Calculated properties

an O vacancy near the interface in HfO2/SiO2/Si(001) (d = 2.3 Å into a-SiO2 from the second SiO2–HfO2 interface (#3), 2 Si nearest neighbours) was studied in HSE06 (remark: one site in one model; shallow levels aren't counted), where its stable charge state throughout the Si band gap equals 0.00 e.
La on Si's site near the interface of SiO2 on Si(001) (model 3) (a-SiO2 side, 2.0 Å from interface 2, site with 4 O nearest neighbors) was studied in HISS (remark: one site in one model; shallow levels aren't counted), where its stable charge state throughout the Si band gap equals -1 e.